{"formula": "HfZrTiPd4As4", "sg": "Pm", "xc": "r2SCAN", "ωp [eV]": 0.77, "vF,rms [×10⁵ m/s]": 2.07, "ρ0 × λ [×10⁻¹⁶ Ω m²]": 187, "smallest intraband plasma frequency [eV]": 0.52, "highest plasma frequency ωp in any direction [eV]": 0.93, "ρλ product along the best axis [×10⁻¹⁶ Ω m²]": 114}
{"formula": "RhAl₆", "sg": "Cmcm", "xc": "r2SCAN", "ωp [eV]": 4.76, "vF,rms [×10⁵ m/s]": 6.08, "ρ0 × λ [×10⁻¹⁶ Ω m²]": 14.5, "smallest intraband plasma frequency [eV]": 4.29, "highest plasma frequency ωp in any direction [eV]": 5.51, "ρλ product along the best axis [×10⁻¹⁶ Ω m²]": 11.1}